Computed values

At the DFT (r2SCAN) level, an O atom (bonded to 2 In and 2 Ga; 2.70 Å from the defect) at interstitial H (charge -1; as a hydroxyl; nearest metals Ga at 2.5 Å, Zn at 2.6 Å, Zn at 2.7 Å, In at 2.7 Å and Zn at 2.8 Å) in a-InGaZnO4 (cooling rate 270 K/ps) (remark: such values missed their lab check; a learned potential made the glass; it may ionize in a larger cell; metals trap two of the electrons, and in HSE06 such forms are almost never as stable as charge +1; includes a lasting rearrangement of the glass) shows a quadrupole coupling C_Q of ¹⁷O of 4.25 MHz and a field-gradient asymmetry η of 0.18.
According to r2SCAN with semicore states, an O atom (bonded to 2 In and 1 Zn at 1.93 to 2.21 Å) in a-In–Ga–Zn–O with cation ratio In:Ga:Zn = 2:1:1 (defect-free, quenched sample 3) (remark: such values missed their lab check; a learned potential made the glass) has a quadrupole coupling C_Q of ¹⁷O of 1.89 MHz.
According to HSE06 on r2SCAN geometries, an O atom (bonded to 3 In and 1 Ga; 3.23 Å from the defect) at interstitial H (charge +1; as a hydroxyl; nearest metals Zn at 2.4 Å, In at 2.5 Å, In at 2.8 Å, Ga at 2.9 Å and Zn at 2.9 Å) in a-In–Ga–Zn–O with cation ratio In:Ga:Zn = 1:3:2 (remark: such values missed their lab check; a learned potential made the glass) has a quadrupole coupling C_Q of ¹⁷O of -2.72 MHz.
At the LAK on r2SCAN geometries level, an O atom (bonded to 1 In and 3 Zn at 1.93 to 2.18 Å) (the higher in coupling of 2 such) in amorphous InZnO_x (In/Zn = 1/1) (defect-free, quenched sample 2) (remark: such values missed their lab check; a learned potential made the glass; the sign means little, as η is near 1) shows a quadrupole coupling C_Q of ¹⁷O of -1.84 MHz.
According to HSE06 on r2SCAN geometries, an O atom (bonded to 3 Ga; 3.74 Å from the defect) at an O vacancy holding one H (charge +1; as H on metal; the missing O was bonded to 1 Ga and 3 Zn; nearest metals Zn at 1.7 Å, Zn at 1.9 Å, Zn at 2.2 Å, Ga at 2.9 Å and Zn at 2.9 Å) in a-In–Ga–Zn–O with cation ratio In:Ga:Zn = 1:3:6 (remark: such values missed their lab check; a learned potential made the glass) has a quadrupole coupling C_Q of ¹⁷O of 6.00 MHz.
According to DFT (r2SCAN), an O atom (bonded to 1 In and 2 Zn; 1.73 Å from the defect) at interstitial H (charge -1; as a hydroxyl; nearest metals Zn at 2.6 Å, In at 2.7 Å, In at 2.7 Å, In at 2.8 Å and Zn at 3.0 Å) in a-In–Ga–Zn–O with cation ratio In:Ga:Zn = 2:1:2 (remark: such values missed their lab check; a learned potential made the glass; metals trap two of the electrons, and in HSE06 such forms are almost never as stable as charge +1; includes a lasting rearrangement of the glass; the sign means little, as η is near 1) has a quadrupole coupling C_Q of ¹⁷O of 3.21 MHz and a field-gradient asymmetry η of 0.99.
At the LAK on r2SCAN geometries level, an O atom (bonded to 3 In at 2.06 to 2.11 Å) (the higher in coupling of 2 such) in a-In–Ga–Zn–O with cation ratio In:Ga:Zn = 10:1:1 (defect-free, quenched sample 1) (remark: such values missed their lab check; a learned potential made the glass) shows a quadrupole coupling C_Q of ¹⁷O of 5.56 MHz.
At the LAK on r2SCAN geometries level, an O atom (bonded to 2 In, 1 Ga and 1 Zn; 3.06 Å from the defect) at an O vacancy (charge +2; the missing O was bonded to 3 In and 1 Ga; nearest metals In at 2.3 Å, In at 2.3 Å, Ga at 2.5 Å, In at 2.6 Å and In at 3.4 Å) in a-In–Ga–Zn–O with cation ratio In:Ga:Zn = 5:1:3 (remark: such values missed their lab check; a learned potential made the glass) shows a quadrupole coupling C_Q of ¹⁷O of 2.11 MHz.
According to LAK on r2SCAN geometries, an O atom (bonded to 2 In and 1 Ga; 2.94 Å from the defect) at interstitial H (charge -1; as H on metal; nearest metals In at 1.9 Å, In at 2.0 Å, Zn at 2.8 Å, In at 2.9 Å and Ga at 3.2 Å) in amorphous In-Ga-Zn oxide (In:Ga:Zn = 1:4:1) (remark: such values missed their lab check; a learned potential made the glass; usually not the lowest form at this charge) has a quadrupole coupling C_Q of ¹⁷O of 4.51 MHz.
At the HSE06 on r2SCAN geometries level, an O atom (bonded to 2 Ga and 1 Zn; 2.99 Å from the defect) at an O vacancy holding one H (charge +1; as H on metal; the missing O was bonded to 2 In and 2 Zn; nearest metals Zn at 1.8 Å, In at 2.1 Å, In at 2.5 Å, Zn at 2.6 Å and In at 3.1 Å) in a-In–Ga–Zn–O with cation ratio In:Ga:Zn = 3:1:2 (remark: such values missed their lab check; a learned potential made the glass) shows a quadrupole coupling C_Q of ¹⁷O of 5.50 MHz.
At the HSE06 on r2SCAN geometries level, an O atom (bonded to 1 In and 3 Zn; 3.84 Å from the defect) at interstitial H (charge -1; as a hydroxyl; nearest metals Zn at 2.3 Å, Zn at 2.4 Å, Ga at 2.5 Å, Ga at 2.6 Å and In at 2.6 Å) in amorphous In-Ga-Zn oxide (In:Ga:Zn = 3:1:1) (remark: such values missed their lab check; a learned potential made the glass; it may ionize in a larger cell; metals trap two of the electrons, and in HSE06 such forms are almost never as stable as charge +1) shows a quadrupole coupling C_Q of ¹⁷O of 3.34 MHz.
According to LAK on r2SCAN geometries, an O atom (bonded to 1 In and 2 Ga; to 3 Ga without the defect; 3.78 Å from the defect) at an O vacancy (charge 0; the missing O was bonded to 4 Ga; nearest metals Ga at 1.8 Å, Ga at 2.1 Å, Ga at 2.3 Å, Ga at 2.3 Å and Ga at 3.2 Å) in amorphous InGaO_x (In/Ga = 1/2) (remark: such values missed their lab check; a learned potential made the glass) has a quadrupole coupling C_Q of ¹⁷O of 5.59 MHz.